First-principles data

According to HSE06, a complex of substitutional F on the O site and substitutional S on the O site in m-HfO2 (charge 0, spin 1/2, on the O site with 3 Hf at a mean 2.08 Å and the O site with 3 Hf at a mean 2.08 Å, about C1 symmetry, nucleus: O with 4 Hf at 2.12 to 2.28 Å, 2.14 Å from the atom with the most spin) (remark: this charge is never the stable one) has a Fermi contact hyperfine coupling a_iso of ¹⁷O of 0.03 MHz, an anisotropic part b of the ¹⁷O hyperfine interaction (A∥ = a_iso + 2b) of -7.04 MHz, an eQV_zz/h at the ¹⁷O nucleus of -0.45 MHz, an electric field gradient asymmetry parameter of 0.87, a N↑ − N↓ in the atom's Voronoi cell of 0.082 electrons and a l = 1 component of the spin population in the atom's PAW sphere of 0.017 electrons. At the HSE06 level, substitutional S on the O site in rock-salt MgO (charge +1, spin 1/2, about D2h symmetry, nucleus: O with 6 Mg at 2.08 to 2.11 Å, 5.93 Å from the atom with the most spin, mean of 2 alike) shows a Fermi contact hyperfine coupling a_iso of ¹⁷O of -0.75 MHz, an anisotropic part b of the ¹⁷O hyperfine interaction (A∥ = a_iso + 2b) of -1.73 MHz, an eQV_zz/h at the ¹⁷O nucleus of -0.30 MHz, an electric field gradient asymmetry parameter of 0.39, a N↑ − N↓ in the atom's Voronoi cell of 0.010 electrons and a l = 1 component of the spin population in the atom's PAW sphere of 0.009 electrons. At the DD-PBE0 on HSE06 geometries level, substitutional Mn on the Zr site in monoclinic ZrO2 in P2_1/c, monoclinic (charge -1, spin 2, about C1 symmetry, nucleus: O with 3 Zr at 2.09 to 2.19 Å and 1 Mn at 2.28 Å, 2.28 Å from the atom with the most spin) shows a Fermi contact hyperfine coupling a_iso of ¹⁷O of -10.8 MHz, an anisotropic part b of the ¹⁷O hyperfine interaction (A∥ = a_iso + 2b) of -1.81 MHz, an eQV_zz/h at the ¹⁷O nucleus of -0.94 MHz and a N↑ − N↓ in the atom's Voronoi cell of 0.047 electrons. At the r2SCAN on HSE06 geometries level, Mg on Si's site next to interstitial K in α-quartz SiO2 in P3221 (charge 0, spin 1/2, about C1 symmetry, nucleus: O with 1 Si at 1.63 Å and 1 Mg at 1.88 Å, with the most spin) (remark: HSE06, which gave the structure, may spread the hole too far; in a test radical the isotropic part was over 25% off the all-electron value) shows a Fermi contact hyperfine coupling a_iso of ¹⁷O of -75.9 MHz and an anisotropic part b of the ¹⁷O hyperfine interaction (A∥ = a_iso + 2b) of -87.7 MHz.